Simulation summary

Task: estimate the r2SCAN meta-GGA result for VNbMo2O10 (P4mm).
Answer: electronic density of states near the Fermi level (within about 0.4 eV) 0.257 states/eV per atom, DOS spin polarization near E$_F$ -9.93 % and maximum atom-resolved spin moment 0.656 μB

Q: What does DFT (PBEsol) give for A15 Ti$_3$Au (remark: doubtful: the average over energy may be far from the value at the Fermi level itself, and can even change the other way)?
A: The electronic density of states near the Fermi level (within about 0.4 eV) is 1.084 states/eV per atom.